First-principles data

We ran GGA-PBE on Ge [P63/mcm] and found that its crystallographic density D<sub>x</sub> is 6.24 g/cm^3, its energy above the convex hull of competing phases is 239 meV/atom, its atomization energy per atom is 3.49 eV per atom and its D(E<sub>F</sub>) is 0.31 per eV per atom. In experiments on Ge (Fd-3m), the density is 5.323 g/cm³ (at STP). In experiments on Ge (diamond, Fd-3m), the cohesive energy is 3.88 eV per atom (0 K).
When LaPd<sub>2</sub>Si [Pnma] is calculated with r2SCAN meta-GGA, the crystallographic density D<sub>x</sub> is 8.21 g/cm^3, the energy above the convex hull of competing phases is 17 meV/atom, the atomization energy per atom is 5.14 eV per atom and the D(E<sub>F</sub>) is 0.39 per eV per atom.
When NaHgAs [P63mc] is calculated with r2SCAN meta-GGA, the crystallographic density D<sub>x</sub> is 7.34 g/cm^3, the energy above the convex hull of competing phases is 2 meV/atom, the atomization energy per atom is 1.81 eV per atom and the D(E<sub>F</sub>) is 0.03 per eV per atom.
When Pr5Si3O12N [P63/m] is calculated with r2SCAN meta-GGA, the crystallographic density D<sub>x</sub> is 5.70 g/cm^3 and the energy above the convex hull of competing phases is 47 meV/atom.
When AgNiF<sub>3</sub> [R-3c] is calculated with r2SCAN meta-GGA, the crystallographic density D<sub>x</sub> is 6.16 g/cm^3 and the atomization energy per atom is 3.86 eV per atom.
When Pr<sub>3</sub>ScBi<sub>5</sub> [P6<sub>3</sub>/mcm] is calculated with r2SCAN meta-GGA, the crystallographic density D<sub>x</sub> is 9.23 g/cm^3, the energy above the convex hull of competing phases is 42 meV/atom and the D(E<sub>F</sub>) is 0.29 per eV per atom.
When CsLa<sub>2</sub>CuSe<sub>4</sub> [Cmcm] is calculated with GGA-PBE, the crystallographic density D<sub>x</sub> is 5.32 g/cm^3, the energy above the convex hull of competing phases is -21 meV/atom and the atomization energy per atom is 4.49 eV per atom.
We ran r2SCAN+rVV10 on BaBiCuTe<sub>3</sub> [Cmcm] and found that its crystallographic density D<sub>x</sub> is 6.95 g/cm^3, its energy above the convex hull of competing phases is 20 meV/atom and its atomization energy per atom is 3.55 eV per atom.
When BaRh<sub>3</sub>Bi<sub>2</sub> [P6/mmm] is calculated with r2SCAN meta-GGA, the crystallographic density D<sub>x</sub> is 10.49 g/cm^3, the atomization energy per atom is 4.12 eV per atom and the D(E<sub>F</sub>) is 0.66 per eV per atom.
We ran GGA-PBE on monoclinic lithium zirconium oxide [C2/c] and found that its crystallographic density D<sub>x</sub> is 4.08 g/cm^3, its energy above the convex hull of competing phases is 7 meV/atom and its atomization energy per atom is 5.86 eV per atom. Experiment gives it a density of 4.15 g/cm³.
When KFeBr3 [Pnma] is calculated with r2SCAN meta-GGA, the crystallographic density D<sub>x</sub> is 3.99 g/cm^3, the energy above the convex hull of competing phases is -11 meV/atom and the atomization energy per atom is 3.14 eV per atom.
We ran r2SCAN meta-GGA on Cu<sub>2</sub>ScF<sub>7</sub> [I4/mmm] and found that its crystallographic density D<sub>x</sub> is 2.73 g/cm^3, its energy above the convex hull of competing phases is 171 meV/atom and its atomization energy per atom is 4.43 eV per atom.
We ran r2SCAN+D4 on (HNO<sub>3</sub>)<sub>2</sub>(Cl<sub>2</sub>) [P2<sub>1</sub>/c] and found that its crystallographic density D<sub>x</sub> is 1.95 g/cm^3.
We ran optB86b-vdW on BPN<sub>2</sub>F<sub>2</sub> [Pc] and found that its crystallographic density D<sub>x</sub> is 2.74 g/cm^3.
When LaTaO4 [Cmc21] is calculated with GGA-PBE, the crystallographic density D<sub>x</sub> is 7.56 g/cm^3, the energy above the convex hull of competing phases is 10 meV/atom and the atomization energy per atom is 7.37 eV per atom.
When NaAu<sub>3</sub>Si<sub>2</sub> [P6/mmm] is calculated with GGA-PBE, the crystallographic density D<sub>x</sub> is 9.17 g/cm^3, the energy above the convex hull of competing phases is 160 meV/atom, the atomization energy per atom is 3.30 eV per atom and the D(E<sub>F</sub>) is 0.40 per eV per atom.